Calculated properties

Within r2SCAN, Mn8Co13Sb8 (R3m) (elements: metals) is found to have an energy cost of the most favourable interchange of two atoms of different species of 1.05 eV.
Mn3VON3 (No. 160) (elements: metals) was studied in r2SCAN, where its energy cost of the most favourable interchange of two atoms of different species equals 0.93 eV.
antiperovskite Mn3ZnN (No. 221) (elements: metals) was studied in r2SCAN, where its energy cost of the most favourable interchange of two atoms of different species equals 1.77 eV.
RbCuThSeS2 (Cmcm) (elements: metals) was studied in HSE06 (remark: another defect is cheaper), where its energy cost of the most favourable interchange of two atoms of different species equals 2.71 eV.
In3AsP2 (Cc) was studied in r²SCAN+rVV10, where its energy cost of the most favourable interchange of two atoms of different species equals 3.18 eV.
Within r2SCAN, K2ZnZrSeS3 (No. 8) is found to have an energy cost of the most favourable interchange of two atoms of different species of 1.69 eV.
Within r2SCAN, TlCrGeSeS3 (No. 11) is found to have an energy cost of the most favourable interchange of two atoms of different species of 1.10 eV.
BaAg2SiS4 (No. 121) (elements: metals) was studied in r2SCAN, where its energy cost of the most favourable interchange of two atoms of different species equals 1.46 eV.
Within r2SCAN, MoCoSi (No. 62) (elements: metals) is found to have an energy cost of the most favourable interchange of two atoms of different species of 2.07 eV.
ThZnAsN (No. 166) (elements: metals) was studied in r2SCAN, where its energy cost of the most favourable interchange of two atoms of different species equals 4.17 eV.
Within r²SCAN+rVV10, AsTeSe2 (P1) is found to have an energy cost of the most favourable interchange of two atoms of different species of 0.94 eV.
Fe3Al4N5 (C222) (elements: metals) was studied in r2SCAN, where its energy cost of the most favourable interchange of two atoms of different species equals 1.45 eV.
MnRhTe (No. 216) (elements: metals) was studied in r2SCAN (remark: another defect is cheaper), where its energy cost of the most favourable interchange of two atoms of different species equals 1.61 eV.
Heusler Co2TaAl (elements: metals) was studied in r2SCAN, where its energy cost of the most favourable interchange of two atoms of different species equals 1.81 eV.
Within r2SCAN, ZrCo2Si2 (I4/mmm) (elements: metals) is found to have an energy cost of the most favourable interchange of two atoms of different species of 2.77 eV.
LaPt (No. 62) was studied in r2SCAN (remark: another defect is cheaper), where its energy cost of the most favourable interchange of two atoms of different species equals 5.27 eV.
Within r2SCAN, Co2MoAl (No. 225) (elements: metals) is found to have an energy cost of the most favourable interchange of two atoms of different species of 0.20 eV.
OsAs2Se (No. 14) (elements: metals) was studied in PBEsol, where its energy cost of the most favourable interchange of two atoms of different species equals 5.24 eV.
Fe3Ir5 (No. 65) was studied in r2SCAN, where its energy cost of the most favourable interchange of two atoms of different species equals -0.13 eV.
Within r2SCAN, FeCo4Ni5 (Cmmm) (elements: metals) is found to have an energy cost of the most favourable interchange of two atoms of different species of 0.04 eV.
Within r2SCAN, TiSi (Cmcm) (elements: metals) is found to have an energy cost of the most favourable interchange of two atoms of different species of 4.95 eV.
Within r2SCAN, Mn4Rh3Te4 (No. 215) (elements: metals) (remark: another defect is cheaper) is found to have an energy cost of the most favourable interchange of two atoms of different species of 1.95 eV.
PrMnB4 (No. 139) (elements: metals) was studied in r2SCAN, where its energy cost of the most favourable interchange of two atoms of different species equals 2.40 eV.
Within r2SCAN, Ag2GaBO4 (No. 7) (elements: metals) is found to have an energy cost of the most favourable interchange of two atoms of different species of 1.09 eV.